First-principles data

Al5N4Sb (I-4m2) / SCAN / formation energy from the elements: -1.1 eV atom⁻¹
MoNi (Pmma), +2.25% shear strain between [001] and [100] / HSE06 / density of states within about 0.2 eV of the Fermi energy: 0.616 states/eV per atom / avg. Fermi velocity vF: 4.194 10⁵ m/s / E(ε) − E(0): 2.618 meV atom⁻¹ / shear stress τ: 2.923 GPa